First-principles data

Calculations on Ca$_2$Mg$_3$Au$_2$Ga (space group Cm) with SevenNet-0 (machine-learned potential) yield a lowest optical phonon at the zone centre (negative if imaginary) of 44.55 cm⁻¹.

With PBEsol+DMFT, we obtain for the neutral Mn vacancy (V$_\text{Mn}$) in MnCoB$_2$ (space group Pmc2$_1$) (32-atom simulation cell) a largest lasting moment of a d shell in the paramagnet of 1.147 μB and a largest instantaneous moment of a d shell of 2.207 μB.

Calculations on a sheet of W3MoS8 (space group Pm) (2 layers) with rev-vdW-DF2 yield a cleavage energy of 0.39 J/m2.

Calculations on the neutral S vacancy (V$_\text{S}$) (site 6 of 7) in ZrSn$_3$S$_7$Se (space group P1) (24-atom simulation cell) with r2SCAN+D3(BJ) yield a calculated gap between filled and empty levels of 0.000 eV.

With DFT (PBEsol), we obtain for the (101) surface plane of MnRu$_5$Ga$_4$ (space group P4/mmm) (11.7 Å thick film) a magnetic moment of 0.25 μB/atom.

With DFT (PBEsol), we obtain for Pt substituting for Cr in rock-salt CrN (space group Fm-3m) (1 in 16) (remark: not the ground state) a substitution energy of 4.64 eV.

Calculations on Sr$_2$IrGa$_2$ (space group C2/m) with PET-OMat-S (machine-learned potential) yield a formation energy of -0.48 eV/atom.

Calculations on TiMoGe (space group Pnma) with DFT (PBEsol) yield a volume of 15.5 Å³/atom.

With hybrid DFT (HSE06), we obtain for the (101) surface of V8Mo (space group I4/mmm) (11.3 Å film) a calculated band gap of 0.00 eV.

Calculations on Te-site S (S$_\text{Te}$) in Y$_{10}$In$_3$Te$_3$ (space group P-62m) (sublattice concentration 1/6) with DFT (r2SCAN) yield a lattice constant a of 8.948 Å, a lattice constant c of 6.434 Å, a mean distance from the doped site to its 11 nearest neighbours of 3.312 Å and a change in volume per atom of -1.459 %.

With SOGGA11, we obtain for a neutral Y-on-Mg antisite in MgY2Pd3Al4 (space group P-4m2) (40-atom cell, from the pure elements) (remark: doubtful: it includes the strain energy of another functional's geometry) a formation energy of 0.43 eV.

With DFT (PBEsol), we obtain for the (001) surface of PdAu2Al6 (space group Immm) (6.3 Å film) a surface energy of 1.30 J/m2.